DFT results

According to r2SCAN, grain boundary diffusion of Al along the Σ5 (310)[001] symmetric tilt grain boundary in fcc Rh (remark: this method missed its lab check) has an Em of the substitutional Al–Rh vacancy pair along [001] of 0.87 eV, an Em of the substitutional Al–Rh vacancy pair along [1-30] of 0.93 eV and a diffusion barrier of the Al interstitial or interstitialcy along [1-30] of 2.00 eV.